substitutional Y on the Mo site with an adjacent H adatom in freestanding single-layer 2H-MoS2 by r2SCAN+rVV10 (remark: an unsure charge correction; such values missed their lab check) -> transition level ε(-1/-2) measured from the VBM 1.86 eV, transition level ε(-1/-2) measured down from the CBM -0.09 eV, defect level ε(-1/-2) with respect to the vacuum level -4.30 eV
w-aluminum nitride, technetium dopant on an aluminum site (Tc_Al), net spin 5 μB at charge -1 and 4 μB at charge -2 by HISS (remark: this method missed its lab check) -> transition level ε(-1/-2) measured from the VBM 5.80 eV, transition level ε(-1/-2) measured down from the CBM 0.82 eV
hafnon (hafnium orthosilicate), interstitial platinum atom (Pt_i) by G0W0 from r2SCAN + r2SCAN relaxation energies (remark: a lower state may be missing; spin-orbit coupling matters here, and is left out; less sure for a partly filled d or f shell; a charge may not be stable; the host's gap may be too narrow; not converged with the cell's size; not checked against measurements) -> transition level ε(+2/+1) measured from the VBM 3.09 eV, transition level ε(+1/0) measured from the VBM 3.25 eV
monoclinic hafnia, titanium dopant on a hafnium site adjacent to a vacant oxygen site (Ti_Hf–Va_O), in its lowest form at each charge by DD-r2SCAN (remark: not checked against measurements) -> transition level ε(+2/+1) measured from the VBM 3.42 eV, pressure coefficient of ε(+2/+1) − EV 14 meV/GPa, pressure coefficient of the energy separation from the (+2/+1) level up to the CBM -6 meV/GPa
cubic calcium fluoride, sodium dopant on a calcium site adjacent to an yttrium dopant on a calcium site (Na_Ca–Y_Ca), in its lowest form at each charge by HSE06 hybrid DFT (remark: not checked against measurements) -> transition level ε(+1/0) measured from the VBM 0.84 eV, pressure coefficient of ε(+1/0) − EV -10 meV/GPa, pressure coefficient of the energy separation from the (+1/0) level up to the CBM 86 meV/GPa
As on Se's site in free-standing monolayer 1T-HfSe2 by rev-vdW-DF2 (remark: depends on the cell's size; one charge is never the lowest in HSE06 (negative U); such values missed their lab check) -> transition level ε(+1/0) measured from the VBM -0.52 eV, transition level ε(+1/0) measured down from the CBM 1.09 eV, defect level ε(+1/0) with respect to the vacuum level -6.21 eV
tausonite (STO), rhenium dopant on a strontium site (Re_Sr) by r2SCAN with HSE06 band edges (remark: spin-orbit coupling matters here, and is left out; less sure for a partly filled d or f shell; a charge may not be stable; the host's gap is unsure) -> transition level ε(+4/+3) measured from the VBM 2.30 eV, transition level ε(+4/+3) measured down from the CBM 1.03 eV, transition level ε(+3/+2) measured from the VBM 2.48 eV, transition level ε(+3/+2) measured down from the CBM 0.85 eV
ZrO2 in Pca21, Li on Zr's site by r2SCAN with HSE06 band edges (remark: a charge may not be stable; the host's gap may be too narrow; the carriers probably lie mostly on the host's atoms) -> transition level ε(+2/+1) measured from the VBM 0.91 eV, transition level ε(+2/+1) measured down from the CBM 4.59 eV, transition level ε(+1/0) measured from the VBM 1.07 eV
MgO in Fm-3m, Sc on Mg's site, net spin 0 μB at charge +1 and 1 μB at charge 0 by HSE06 hybrid DFT -> transition level ε(+1/0) measured from the VBM 6.26 eV, transition level ε(+1/0) measured down from the CBM 0.28 eV
alpha-aluminum oxide, carbon dopant on an oxygen site adjacent to a zinc dopant on an aluminum site (C_O–Zn_Al), in its lowest form at each charge by r2SCAN meta-GGA (remark: its two charges lie on unlike sites or axes; not checked against measurements) -> transition level ε(+1/-1) measured from the VBM 2.42 eV, pressure coefficient of ε(+1/-1) − EV 5 meV/GPa, pressure coefficient of the energy separation from the (+1/-1) level up to the CBM 45 meV/GPa
added Ag atom in organosilicate glass (SiCOH), methyl-to-silicon ratio 2:3, mean over cells' lowest sites by HSE06 on r2SCAN geometries (remark: not checked against measurements; the glass is a bond-switching model) -> transition level ε(+1/0) measured from the VBM 4.30 eV, transition level ε(0/-1) measured from the VBM 5.40 eV
alpha-quartz silicon dioxide in P3_221, trigonal, gallium dopant on a silicon site adjacent to a sulfur dopant on an oxygen site (Ga_Si–S_O), in its lowest form at each charge by HSE06 hybrid DFT (remark: not checked against measurements) -> transition level ε(+1/0) measured from the VBM 1.92 eV
cubic Zn3MgSe4 in P-43m, cubic, interstitial arsenic atom (As_i), an ordered alloy by r2SCAN with HSE06 band edges (remark: a lower state may be missing; the guest may have taken a host atom's site; an unsure finite-size correction; the host's gap may be too narrow) -> transition level ε(+3/+1) measured from the VBM 0.38 eV, transition level ε(+3/+1) measured down from the CBM 2.26 eV
wurtzite gallium(III) nitride, manganese dopant on a gallium site adjacent to a vacant nitrogen site (Mn_Ga–Va_N), in its lowest form at each charge by r2SCAN meta-GGA (remark: not checked against measurements) -> transition level ε(+1/0) measured from the VBM 0.61 eV, pressure coefficient of ε(+1/0) − EV -2 meV/GPa, pressure coefficient of the energy separation from the (+1/0) level up to the CBM 37 meV/GPa
diamond cubic silicon, substitutional germanium dopant adjacent to a substitutional sulfur dopant (Ge_Si–S_Si), net spin 1 μB at charge +1 and 0 μB at charge 0 by r2SCAN meta-GGA (remark: this method missed its lab check) -> transition level ε(+1/0) measured from the VBM 0.61 eV, transition level ε(+1/0) measured down from the CBM 0.16 eV
Ga3AlP4 in P-43m, Rh on Al's site, an ordered alloy by r2SCAN with HSE06 band edges (remark: less sure for a partly filled d or f shell; a charge may not be stable; a lower state may be missing) -> transition level ε(+2/+1) measured from the VBM 0.21 eV, transition level ε(+2/+1) measured down from the CBM 2.07 eV
cubic indium(III) oxide, carbon dopant on an oxygen site adjacent to an interstitial hydrogen atom (C_O–H_i), net spin 1 μB at charge +2 and 0 μB at charge +1 by HSE06 hybrid DFT (remark: it has rearranged away from the named sites; one charge is never the lowest (negative U)) -> transition level ε(+2/+1) measured from the VBM 2.12 eV, transition level ε(+2/+1) measured down from the CBM 0.49 eV
Al8SbAs7 in F-43m, Cl on As's site, an ordered alloy, on the 24g site with 4 Al neighbours at a mean 2.47 Å by HSE06 hybrid DFT -> transition level ε(+2/0) measured from the VBM 0.92 eV, transition level ε(+2/0) measured down from the CBM 0.75 eV
2H-molybdenum diselenide, palladium dopant on a molybdenum site (Pd_Mo) by G0W0 from r2SCAN + r2SCAN+rVV10 relaxation energies (remark: less sure for a partly filled d or f shell; not converged with the cell's size; not checked against measurements) -> transition level ε(0/-1) measured from the VBM 0.62 eV
4H-silicon carbide, aluminum dopant on a silicon site adjacent to an interstitial oxygen atom (Al_Si–O_i), in its lowest form at each charge by DD-r2SCAN (remark: not checked against measurements) -> transition level ε(+1/0) measured from the VBM 0.27 eV, pressure coefficient of ε(+1/0) − EV 3 meV/GPa, pressure coefficient of the energy separation from the (+1/0) level up to the CBM 0 meV/GPa
cubic yttria in Ia-3, cubic, silicon dopant on an yttrium site (Si_Y), on the Y site with 6 O neighbours at a mean 2.28 Å, net spin 0 μB at charge -1 and 1 μB at charge -2, in a metastable form at charge -2 by DD-r2SCAN (remark: it has rearranged away from the named sites; the host itself traps this carrier about as well) -> transition level ε(-1/-2) measured from the VBM 6.34 eV, transition level ε(-1/-2) measured down from the CBM 0.47 eV
cubic Sc2O3 in Ia-3, interstitial Au by DD-RSH-CAM (remark: a lower state may be missing; spin-orbit coupling matters here, and is left out; less sure for a partly filled d or f shell; a charge may not be stable; the host's gap may be too wide; this method missed its lab check) -> transition level ε(+4/+3) measured from the VBM 1.23 eV, transition level ε(+4/+3) measured down from the CBM 6.05 eV
ZnInGaO4 in R3m, Sr on In's site by HSE06 hybrid DFT (remark: the host's gap may be too narrow; not checked against measurements) -> transition level ε(+1/-1) measured from the VBM 0.60 eV, transition level ε(+1/-1) measured down from the CBM 2.46 eV
beta-silicon nitride, magnesium dopant on a silicon site adjacent to an interstitial hydrogen atom (Mg_Si–H_i), net spin 1 μB at charge -2 and 0 μB at charge -3 by HISS (remark: one charge is never the lowest (negative U); it has rearranged away from the named sites; the pair isn't bound at some charges; this method missed its lab check) -> transition level ε(-2/-3) measured from the VBM 4.20 eV, transition level ε(-2/-3) measured down from the CBM 2.43 eV